Calculated properties

compound; space group; system; functional; remark; result
bromine adatom on the (110) surface of tungsten; -; -; rev-vdW-DF2; this method missed its lab check; "binding energy to the surface (negative if bound) -3.90 eV; ΔE_f [HBr(g)/H2(g) reference] -2.22 eV"
gaseous C3H8; -; name: propane; binary-encounter-Bethe (BEB) theory on Hartree-Fock orbitals with an ωB97M-V threshold; "not checked against measurements; its ionization threshold is unsure"; "electron collisional ionisation rate coefficient in a Maxwellian plasma with kT_e = 2 eV 9.1e-17 m³/s; electron collisional ionisation rate coefficient in a Maxwellian plasma with kT_e = 3 eV 1e-15 m³/s; electron collisional ionisation rate coefficient in a Maxwellian plasma with kT_e = 5 eV 8.6e-15 m³/s; electron collisional ionisation rate coefficient in a Maxwellian plasma with kT_e = 10 eV 5.3e-14 m³/s"
Nb-Rh compound NbRh; Pmma; -; RPBE; "not checked against measurements; the lattice has imaginary phonons at 295 K in one or more functionals"; "(ρ₀λ)_a, constant mean free path 11.6 ×10⁻¹⁶ Ω m²; ρ₀λ product along b (constant mean free path approximation) 6.71 ×10⁻¹⁶ Ω m²; product of bulk resistivity and electron mean free path for current along c, with constant mean free path 7.71 ×10⁻¹⁶ Ω m²; direction-averaged ρ₀λ product (constant mean free path approximation) 8.23 ×10⁻¹⁶ Ω m²"
an extra Sr atom in organosilicate glass (SiCOH) with CH2 as a quarter of its bridges; -; charge +2, Fermi level at mid-gap, mean over cells' lowest sites; HSE06 on r2SCAN geometries; "not checked against measurements; the glass is a bond-switching model"; solution energy relative to a free strontium atom -2.83 eV